We ran r²SCAN+rVV10 on a free-standing (001) slab of tetragonal (P42/nmc) HfO2 with 2 cation layers (top and bottom surfaces each with 2 H2O added per 25 Å², Miller indices of the 3.6 × 3.6 × 5.2 Å cell) (remark: not checked against measurements; it may have no barrier to the lower form; sensitive to the arrangement of H; only metastable) and found that its effective co-ordination number of cation layer 1, counting inwards from the face whose vacuum level is higher is 7.6 and its effective co-ordination number of cation layer 2, counting inwards from the face whose vacuum level is higher is 7.0.

We ran r²SCAN on r²SCAN+rVV10 geometries on an F atom (in CF2; bonded to C; one of 2 alike) of reacted CF2 (inserted into a surface Si-O bond) on amorphous SiO2 bearing 4.1 fluorine atoms per square nanometer (adsorbed at a surface density of 0.69 × 10¹⁴ per cm²) (remark: one small patch, and a learned potential made the glass; the surface is metastable, as it has a lower form; other products may be lower) and found that its ground-state QTAIM charge of F is -0.66 e, its QTAIM charge of F in the presence of the core hole, including the hole's charge is 0.06 e and its core-hole-induced increase in the adsorbate's Bader electron count (overestimates CT) is 0.26.